DFT results

Hf3In (space group Pm-3n) was studied in DFT (PBEsol), where its formation energy equals -0.15 eV/atom.

BaPdAu2 (space group R-3m) was studied in PET-MAD-S 1.6 (machine-learned potential), where its formation energy equals -0.59 eV/atom.

Within DFT (PBEsol), Sr2La2Ag2Se5S (space group C2/m) is found to have a formation energy of -1.54 eV/atom.

In2PBi (space group I-42d) was studied in r2SCAN+SOC (remark: doubtful: it includes the strain energy of another functional's geometry), where its formation energy equals -0.18 eV/atom.

VSTe (space group P3m1) was studied in HSE06+D3(BJ) (remark: doubtful), where its formation energy equals -0.86 eV/atom.

Within PET-MAD-S 1.6 (machine-learned potential), Mg2Hg4TeSSe4 (space group C2/m) is found to have a formation energy of -0.50 eV/atom.

GaAl2B2As5 (space group R3m) was studied in hybrid DFT (HSE06), where its formation energy equals -0.19 eV/atom.

BaAl2Se2Te2 (space group Cccm) was studied in rev-vdW-DF2 (remark: doubtful: it includes the strain energy of another functional's geometry), where its formation energy equals -1.10 eV/atom.

TaGeSi (space group C2/m) was studied in SevenNet-l3i5 (machine-learned potential), where its formation energy equals -0.20 eV/atom.

Ir2RhPt (space group Pmm2) was studied in PET-OMat-S (machine-learned potential), where its formation energy equals 0.00 eV/atom.

Sc3In2N5 (space group I4/mmm) was studied in DFT (LDA), where its formation energy equals -1.36 eV/atom.

Within WC, AuSbO4 (space group I-4) (remark: doubtful: it includes the strain energy of another functional's geometry) is found to have a formation energy of -0.57 eV/atom.

V2MoCu (space group Fm-3m) was studied in PET-OMat-S (machine-learned potential), where its formation energy equals 0.11 eV/atom.

Within MACE-MPA-0 (machine-learned potential), Mg2Zn3O5 (space group I4/mmm) is found to have a formation energy of -2.00 eV/atom.

Within hybrid DFT (HSE06), Cu7Ge (space group Fm-3m) is found to have a formation energy of -0.01 eV/atom.

Lu3As2S (space group P-3m1) was studied in DFT (LDA), where its formation energy equals -1.72 eV/atom.

Ag2CuZn (space group P4mm) was studied in DFT (LDA), where its formation energy equals -0.05 eV/atom.

MgGd3O (space group Pm-3m) was studied in DFT (r2SCAN) (remark: not the ground state), where its formation energy equals -1.23 eV/atom.

Within MACE-MPA-0 (machine-learned potential), Ba2TiSnO6 (space group Fm-3m) is found to have a formation energy of -2.78 eV/atom.

Within DFT (PBEsol), Sc4In3GaO12 (space group P-1) is found to have a formation energy of -2.55 eV/atom.

Within DFT (LDA), RhPt2Cu (space group Pmmm) is found to have a formation energy of -0.05 eV/atom.

Within hybrid DFT (HSE06), Ti7Cr (space group Cmmm) is found to have a formation energy of 0.17 eV/atom.

AgSb2F12 (space group P-1) was studied in DFT (r2SCAN) (remark: doubtful: it includes the strain energy of another functional's geometry), where its formation energy equals -2.21 eV/atom.

Within DFT (r2SCAN), GaAlTe2Se (space group Cc) is found to have a formation energy of -0.60 eV/atom.

Cd2Zn2Se3Te (space group Pm) was studied in DFT (PBEsol), where its formation energy equals -0.54 eV/atom.

CsY2TlSe4 (space group P-6m2) was studied in MACE-MPA-0 (machine-learned potential), where its formation energy equals -1.57 eV/atom.

Within PBEsol+D3, Bi2InTe2Se2Cl (space group Cm) is found to have a formation energy of -0.48 eV/atom.

Within hybrid DFT (HSE06), HfRh2Ni (space group P4/mmm) is found to have a formation energy of -0.76 eV/atom.

CaLaAu2 (space group Fm-3m) was studied in r2SCAN+rVV10, where its formation energy equals -0.86 eV/atom.

CaPt3Cu2 (space group P6/mmm) was studied in DFT (PBEsol), where its formation energy equals -0.47 eV/atom.

LuHgOS (space group Cmme) was studied in r2SCAN+D3(BJ), where its formation energy equals -1.94 eV/atom.

Within PET-MAD-S 1.6 (machine-learned potential), Sn5Se4Te (space group R-3m) is found to have a formation energy of -0.39 eV/atom.